Calculated properties

r²SCAN+D3(BJ)-ATM predicts that the (010) surface plane of Cu$_2$Se$_3$Si (Imm2) (11.5 Å slab) has an ionization potential of 4.5 eV. r²SCAN+D3(BJ) gives a sheet of IrPS3Se (C2/m) (2 layers) an ionization potential of 5.9 eV. DFT-r2SCAN gives the (11-20) surface of Ga2NAs (R3m) (7.2 Å film) an ionization potential of 5.2 eV. DFT-HSE06 gives a film with its surfaces parallel to the (100) planes of Ba$_2$Se$_4$Ti (≈7-Å-thick layer with the outermost Se substituted by S, indices in the ordered crystal's lattice basis) an ionization potential of 4.5 eV.